Calculated properties

compound  space group  case  functional  remark  ⁴³Ca Fermi-contact hyperfine constant [MHz]  anisotropic ⁴³Ca hyperfine constant b (A∥ = a + 2b) [MHz]
β-Ga2O3  C2/m  Ca on Ga's site next to Fe on Ga's site, charge +1, spin 3/2, on the Ga site with 6 O at a mean 2.00 Å and the Ga site with 6 O at a mean 2.00 Å, about C1 symmetry, nucleus: Ca with 6 O at 2.14 to 2.35 Å, part of the defect, 3.13 Å from the atom with the most spin  r2SCAN on HSE06 geometries  the ground state is unsure; the isotropic part lacks core polarization  -2.10  -0.59
cubic yttria  -  defect pair of substitutional F on the O site and substitutional Ca on the Y site, charge +1, spin 1/2, on the Y site with 6 O at a mean 2.28 Å, about C1 symmetry, nucleus: Ca with 5 O at 2.28 to 2.48 Å and 1 F at 2.43 Å, part of the defect, 2.48 Å from the atom with the most spin  DD-PBE0 on HSE06 geometries  the isotropic part lacks core polarization  0.99  -0.52
wurtzite aluminum nitride  -  defect pair of substitutional Ti on the Al site and substitutional Ca on the Al site, charge -1, spin 1/2, about Cs symmetry, nucleus: Ca with 5 N at 2.18 to 2.93 Å, part of the defect, 3.11 Å from the atom with the most spin  hybrid DFT (HSE06)  the isotropic part lacks core polarization  0.17  -0.20
monoclinic hafnia  -  defect pair of substitutional N on the O site and substitutional Ca on the Hf site, charge -2, spin 1/2, on the O site with 4 Hf at a mean 2.20 Å, about C1 symmetry, nucleus: Ca with 6 O at 2.18 to 2.36 Å and 1 N at 2.48 Å, part of the defect, 2.48 Å from the atom with the most spin  hybrid DFT (HSE06)  the isotropic part lacks core polarization  -7.57  -2.66